Calculated properties

Formula  Space group  System  Method  Result
In3Al2P4As  Cm, #8  -  r2SCAN  lattice constant a 7.066 Å; b lattice parameter 4.080 Å; cell length c 16.83 Å; theoretical density 4.129 g/cc; mean nearest-neighbor separation 2.446 Å; average nearest-neighbor distance for phosphorus atoms 2.423 Å
Zr3ZnO  Cmcm, #63  (110)-oriented surface, 6.5 Å thin film  HSE06  vacuum work function 3.44 eV